DFT results

With r²SCAN, we obtain for a pair made of boron on the silicon site and carbon on the silicon site in β-trisilicon tetranitride (P6_3/m) (spin magnetic moments of 0 and 1 μB in charge states -1 and -2, respectively) (remark: the pair isn't bound at some charges; such energies were too low in their lab check) a vertical absorption energy for exciting an electron from the defect at charge -2 to the conduction band of 2.42 eV and a vertical emission energy for radiative capture of a hole by the defect in charge state -2 of 2.57 eV. With harmonic transition-state theory on optB88-vdW//rev-vdW-DF2, we obtain for N2H4* → NH2NH* + H* on ethylbenzene-precovered Ru(10-15) (1.8 molecules/nm²) (1.69 nm² cell, PhEt: ethylbenzene) (remark: the same calculation in rev-vdW-DF2 missed its lab check on clean surfaces' barriers) a log10 k_fwd (s⁻¹) at 200 °C of 8.1, a log10 k_fwd (s⁻¹) at 300 °C of 9.0, a log10 k_fwd (s⁻¹) at 400 °C of 9.7 and a 300 °C reverse rate constant per site at unit coverages, log10(k/s⁻¹) of 1.4. With HSE06 on r2SCAN+rVV10 geometries, we obtain for polar o-Hf0.5Zr0.5O2 with 12.5% of the cations replaced by Y and 3.12% of the O sites left vacant as compensation ((001) film, +2% biaxial strain, one Hf14Zr14Y4O62 SQS, lowest-barrier unconstrained switching path found, 32 f.u.) a theoretical energy band gap (at the transition state) of 5.46 eV. Calculations on yttrium-doped HfO2, monoclinic P21/c polymorph, 6.25% cation-site substitution, 1.56% of O sites vacant as compensation (lattice-matched to the polar phase's (001) plane under +2% biaxial strain, own minimum-energy orientation, cation disorder from a single Hf30Y2O63 SQS) with GGA-PBEsol (remark: not checked against measurements) yield an energy relative to the polar orthorhombic Pca2_1 film of -79.8 meV per formula unit. With r²SCAN, we obtain for carbon on the oxygen site near the interface of a-Al2O3 on a-InGaZn4O7 (1.9 Å from interface 1 on the amorphous InGaZn4O7 side) (remark: one site in one model; one charge is only metastable; the glass itself may hold the carrier; includes a wider rearrangement of the stack; an unsure charge correction; the same calculation in HSE06 missed its lab check) a (+6/+4) charge transition level above the VBM of amorphous InGaZn4O7 of 1.93 eV and a (+6/-2) charge transition level above the VBM of amorphous InGaZn4O7 of 1.47 eV. Calculations on the (011) wall between head-to-tail 90° domains in the polar o-phase (Pca21) of Hf0.5Zr0.5O2 (a twin that exchanges b and c, by the operation (a,c,-b), cations ordered in planes that alternate along a) with LDA on r2SCAN+rVV10 geometries (remark: not checked against measurements) yield a σDW of 588.5 mJ/m² and a barrier for rigid one-step wall motion, O staying in its cation tetrahedron of 95.9 mJ/m². Calculations on the reaction H2(g) + C2H5* → H* + C2H6(g) (exchange with a surface group; the molecule's H atom bonds to the surface group's C atom, and the rest of the molecule stays on the surface) at a surface Al atom on AlN(0001) with H background coverage around the reaction site (θ(H) = 3/4, H adsorbed on a neighbouring Al atom, in-plane cell area 1.00 nm²) with transition-state theory on HSE06-D3(BJ)//r2SCAN+rVV10 (remark: not checked against measurements; a higher saddle may lie on the way) yield a log10 of the reaction rate per free site in s⁻¹ from the gas at 1 Torr and 1100 °C of 2.1, a log10 of the reaction rate per free site in s⁻¹ from the gas at 1 Torr and 1350 °C of 2.5 and a log10 of the reaction rate per free site in s⁻¹ from the gas at 1 Torr and 1600 °C of 2.7. Calculations on gadolinium-doped HfO2, monoclinic P21/c polymorph, 6.25% cation-site substitution, 1.56% of O sites vacant as compensation (lattice-matched to the polar phase's (001) plane under +2% biaxial strain, own minimum-energy orientation, cation disorder from a single Hf30Gd2O63 SQS) with r²SCAN (remark: not checked against measurements) yield an energy relative to the polar orthorhombic Pca2_1 film of -80.3 meV per formula unit.